| crystal | system | method | remark | result |
|---|---|---|---|---|
| dissociation of adsorbed Ni(CH2CHCH2) into adsorbed Ni(CH2CHCH) and H on Al(CH3)-precovered Al/Ni-terminated NiAl(110) (6.4 Al(CH3)/nm²) | slab area 0.94 × 10⁻¹⁴ cm² per cell | harmonic transition-state theory on optB88-vdW//rev-vdW-DF2 | the same calculation in rev-vdW-DF2 missed its lab check on clean surfaces' barriers; the layer rearranges into a higher form than its reference, and a lower one may exist; an adsorbed state may be short-lived | base-10 logarithm of the per-site reverse rate constant in s⁻¹ at 300 °C and unit coverages 12.0 |
| COOH(ads) → CO2(ads) + H(ads) on Si-terminated NbSi2(10-12) | - | harmonic transition-state theory on r²SCAN+rVV10//rev-vdW-DF2 | the same calculation in rev-vdW-DF2 missed its lab check on barriers; the surface itself rearranges | base-10 logarithm of the per-site reverse rate constant in s⁻¹ at 300 °C and unit coverages 3.3 |
| the reaction SiO* → O* + Si* on Al-terminated Al3Ti(110) | - | harmonic transition-state theory on optB88-vdW//rev-vdW-DF2 | the same calculation in rev-vdW-DF2 missed its lab check on barriers; no saddle, as the path falls straight to the products | base-10 logarithm of the per-site reverse rate constant in s⁻¹ at 300 °C and unit coverages 5.7; reactive sticking coefficient at 300 °C (log10) 0.0 |
| reaction Mo((CH3)3CN)2(NH)* → Mo((CH3)3CN)2* + NH* on Mo/N-terminated β-Mo2N(001) | - | harmonic transition-state theory on r²SCAN+rVV10//rev-vdW-DF2 | the same calculation in rev-vdW-DF2 missed its lab check on barriers; the program warned about an electronic state | base-10 logarithm of the per-site reverse rate constant in s⁻¹ at 300 °C and unit coverages 0.0 |
| SiFI2* dissociation into SiI2* and F* on the Si-terminated C49-TiSi2(021) surface (a < c < b) | - | harmonic transition-state theory on rev-vdW-DF2 | this method missed its lab check on barriers; an adsorbate has partly split; the surface itself rearranges; only an estimate, as no saddle converged | base-10 logarithm of the per-site reverse rate constant in s⁻¹ at 300 °C and unit coverages 5.0 |
| conversion of adsorbed Al(C2H5)3 and adsorbed RuCl4 into adsorbed Al(C2H5)3Cl and adsorbed RuCl3 on Al-terminated RuAl(100) | - | harmonic transition-state theory on r²SCAN+rVV10//rev-vdW-DF2 | the same calculation in rev-vdW-DF2 missed its lab check on barriers; a pose with a barely broken bond is lower; a bond is so stretched that an adsorbate may be little more than its pieces; close to its periodic image, so may depend on the cell's size; only an estimate, as no saddle converged | base-10 logarithm of the per-site reverse rate constant in s⁻¹ at 300 °C and unit coverages 9.3 |
| reaction NH3* + I* → NH2* + HI* on the N/Ti-terminated TiN(100) surface | - | harmonic transition-state theory on optB88-vdW//rev-vdW-DF2 | the same calculation in rev-vdW-DF2 missed its lab check on barriers | base-10 logarithm of the per-site reverse rate constant in s⁻¹ at 300 °C and unit coverages 12.7 |
| the reaction Hacac* → acac* + H* on Al/Rh-terminated RhAl(110) | Hacac: acetylacetone (enol), acac: acetylacetonate | harmonic transition-state theory on RPBE//rev-vdW-DF2 | - | base-10 logarithm of the per-site reverse rate constant in s⁻¹ at 300 °C and unit coverages 3.7; reactive sticking coefficient at 300 °C (log10) -14.1 |
| reaction HCl* + O* → OH* + Cl* on Al-terminated γ-TiAl(110) | - | harmonic transition-state theory on RPBE//rev-vdW-DF2 | a lower minimum than the products' lies just after the saddle | base-10 logarithm of the per-site reverse rate constant in s⁻¹ at 300 °C and unit coverages 8.8 |
| the reaction H2O* + O* → 2 OH* on Rh(111) | - | harmonic transition-state theory on optB88-vdW//rev-vdW-DF2 | the same calculation in rev-vdW-DF2 missed its lab check on barriers | base-10 logarithm of the per-site reverse rate constant in s⁻¹ at 300 °C and unit coverages 12.2 |
| reaction Co(CH2CHCH2)(CO)3* + H* → Co(CO)3* + CH3CHCH2* on Si-terminated CoSi2(111) | - | harmonic transition-state theory on r²SCAN+rVV10//rev-vdW-DF2 | the same calculation in rev-vdW-DF2 missed its lab check on barriers; the path may rise further; a lower path, on which other bonds change too, may exist; only an estimate, as no saddle converged | base-10 logarithm of the per-site reverse rate constant in s⁻¹ at 300 °C and unit coverages -9.4 |
| the reaction Ta(NH)I3* + H* → Ta(NH)I2* + HI* on N-terminated ε-TaN(10-11) | - | harmonic transition-state theory on r²SCAN+rVV10//rev-vdW-DF2 | the same calculation in rev-vdW-DF2 missed its lab check on barriers; probably too high; only an estimate, as no saddle converged; a reactant or product has no intact minimum | base-10 logarithm of the per-site reverse rate constant in s⁻¹ at 300 °C and unit coverages -5.6 |
| splitting of surface-bound Si2H6 into adsorbed SiH3SiH2 and one hydrogen adatom on the silicon-terminated (112) face of tetragonal MoSi2 precovered with 19.4 molybdenum atoms per square nanometer | slab area 1.24 × 10⁻¹⁴ cm² per cell | harmonic transition-state theory on rev-vdW-DF2 | this method missed its lab check on clean surfaces' barriers; an adsorbed state may be short-lived; a pose with a barely broken bond is lower; the surface itself rearranges; the layer rearranges into a lower form than its reference; only an estimate, as no saddle converged | base-10 logarithm of the per-site reverse rate constant in s⁻¹ at 300 °C and unit coverages 5.6 |
| *IrH(PF3)4 → *Ir(PF3)4 + *H over Ir(111) | - | harmonic transition-state theory on RPBE//rev-vdW-DF2 | no saddle, as the path falls straight to the products; further bonds break past the saddle | base-10 logarithm of the per-site reverse rate constant in s⁻¹ at 300 °C and unit coverages 10.8; reactive sticking coefficient at 300 °C (log10) -18.9 |
| the reaction AlH(N(CH3)3)* → Al(N(CH3)3)* + H* on Pt(111) | - | harmonic transition-state theory on optB88-vdW//rev-vdW-DF2 | the same calculation in rev-vdW-DF2 missed its lab check on barriers; the saddle is mainly another motion than the bond's breaking | base-10 logarithm of the per-site reverse rate constant in s⁻¹ at 300 °C and unit coverages 6.6 |
| SiI2CH3(ads) → SiICH3(ads) + I(ads) on Si-terminated TaSi2(10-12) | - | harmonic transition-state theory on r²SCAN+rVV10//rev-vdW-DF2 | the same calculation in rev-vdW-DF2 missed its lab check on barriers; the surface itself rearranges | base-10 logarithm of the per-site reverse rate constant in s⁻¹ at 300 °C and unit coverages 7.9 |
| reaction AlH(acac)* → Al(acac)* + H* on Ni(111) | acac: acetylacetonate | harmonic transition-state theory on r²SCAN+rVV10//rev-vdW-DF2 | the same calculation in rev-vdW-DF2 missed its lab check on barriers | base-10 logarithm of the per-site reverse rate constant in s⁻¹ at 300 °C and unit coverages 12.1 |
| *MoO2I2 → *MoO2I + *I on Mo(110) predosed with oxygen to 10.7 atoms nm⁻² | slab area 1.12 × 10⁻¹⁴ cm² per cell | harmonic transition-state theory on rev-vdW-DF2 | this method missed its lab check on clean surfaces' barriers; the layer rearranges into a higher form than its reference, and a lower one may exist; the layer has a lower arrangement that the search missed; the barrier may be far too high, as the path may not begin at the reactant's lowest pose; no saddle was found on the path | base-10 logarithm of the per-site reverse rate constant in s⁻¹ at 300 °C and unit coverages 3.8 |
| *CH3N(CH3)CHCHN(CH3)CH3 → *CH3N(CH3)CHCN(CH3)CH3 + *H over Co(0001) | - | harmonic transition-state theory on RPBE//rev-vdW-DF2 | - | base-10 logarithm of the per-site reverse rate constant in s⁻¹ at 300 °C and unit coverages 6.5; reactive sticking coefficient at 300 °C (log10) -13.3 |
| Co/Si-terminated CoSi(100): SiCl3OC(CH3)(CHC(CH3)(O))* -> SiCl2OC(CH3)(CHC(CH3)(O))* + Cl* | - | harmonic transition-state theory on rev-vdW-DF2 | this method missed its lab check on barriers | base-10 logarithm of the per-site reverse rate constant in s⁻¹ at 300 °C and unit coverages -3.3; reactive sticking coefficient at 300 °C (log10) 0.0 |
| *Al(CH3CH(CH2)CH3)3 + *ScI3 → *Al(CH3CH(CH2)CH3)3I + *ScI2 step over the Al–Sc-terminated Al3Sc (111) facet | - | harmonic transition-state theory on RPBE//rev-vdW-DF2 | an adsorbate has partly split; no saddle, and the path may rise further | base-10 logarithm of the per-site reverse rate constant in s⁻¹ at 300 °C and unit coverages 11.1 |
| reaction O2* → 2 O* on Ru/Si-terminated CsCl-type RuSi(110) precovered with 13.4 O per nm² | slab area 0.97 × 10⁻¹⁴ cm² per cell | harmonic transition-state theory on r²SCAN+rVV10//rev-vdW-DF2 | the same calculation in rev-vdW-DF2 missed its lab check on clean surfaces' barriers; the surface itself rearranges; the layer rearranges into a lower form than its reference; the layer has a lower arrangement that the search missed; the layer rearranges into a higher form than its reference, and a lower one may exist; may include a further rebuilding of the surface; the path may rise further; only an estimate, as no saddle converged | base-10 logarithm of the per-site reverse rate constant in s⁻¹ at 300 °C and unit coverages -21.6 |
| dissociation of adsorbed SiHN(CH3)2 into SiN(CH3)2* and H* on Si-terminated t-WSi2(112) (tetragonal) | - | harmonic transition-state theory on rev-vdW-DF2 | this method missed its lab check on barriers; the barrier may be too low, as DFT didn't follow the whole path | base-10 logarithm of the per-site reverse rate constant in s⁻¹ at 300 °C and unit coverages 5.5 |
| reaction Ru(EtCp)(dmpd)* + O* → Ru(dmpd)* + cyclo[C(CH2CH3)(O)CHCHCHCH]* on Ru(0001) | dmpd: 2,4-dimethylpentadienyl | harmonic transition-state theory on r²SCAN+rVV10//rev-vdW-DF2 | the same calculation in rev-vdW-DF2 missed its lab check on barriers; a lower path, on which other bonds change too, may exist; only an estimate, as no saddle converged | base-10 logarithm of the per-site reverse rate constant in s⁻¹ at 300 °C and unit coverages -17.1 |
| dissociation step *Ir(CH2CHCH2)2 → *Ir(CH2CHCH2) + *CH2CHCH2 on the (110) facet of IrAl terminated by both Al and Ir | - | harmonic transition-state theory on RPBE//rev-vdW-DF2 | no saddle, and the path may rise further | base-10 logarithm of the per-site reverse rate constant in s⁻¹ at 300 °C and unit coverages 4.6 |
| the reaction SiH3Cl* → SiH3* + Cl* on Ni/Si-terminated NiSi(111) | - | harmonic transition-state theory on RPBE//rev-vdW-DF2 | a lower path, on which other bonds change too, may exist | base-10 logarithm of the per-site reverse rate constant in s⁻¹ at 300 °C and unit coverages -4.1; reactive sticking coefficient at 300 °C (log10) -10.2 |
| CuAl2(001) surface reaction C2H2* → CHC* + H* (θ phase, Al-terminated slab, 13.7 at./nm² of preadsorbed O) | slab area 1.46 × 10⁻¹⁴ cm² per cell | harmonic transition-state theory on r²SCAN+rVV10//rev-vdW-DF2 | the same calculation in rev-vdW-DF2 missed its lab check on clean surfaces' barriers; the surface itself rearranges; the layer rearranges into a lower form than its reference; the layer has a lower arrangement that the search missed; counts from the reactant's rearranged layer; may include a further rebuilding of the surface | base-10 logarithm of the per-site reverse rate constant in s⁻¹ at 300 °C and unit coverages -4.5 |
| reaction MoF5* + H* → MoF4* + HF* on Si-terminated Mo3Si(110) | - | harmonic transition-state theory on RPBE//rev-vdW-DF2 | a bond is so stretched that an adsorbate may be little more than its pieces; a lower path, on which other bonds change too, may exist; a lower minimum than the products' lies just after the saddle | base-10 logarithm of the per-site reverse rate constant in s⁻¹ at 300 °C and unit coverages 2.1 |
| the reaction Si3H8* → SiH3SiH2SiH2* + H* on Si-terminated ZrSi2(021) (axes c < a < b) | - | harmonic transition-state theory on rev-vdW-DF2 | this method missed its lab check on barriers | base-10 logarithm of the per-site reverse rate constant in s⁻¹ at 300 °C and unit coverages 0.1; reactive sticking coefficient at 300 °C (log10) -0.1 |